Computed values

[PBEsol] Al5BN6 [P31m, trigonal], ε_[0001] = +1%, uniaxial: energy difference ΔE with respect to the unstrained lattice = 1.005 meV/atom, σ_uniaxial (tensile > 0) = 3.519 GPa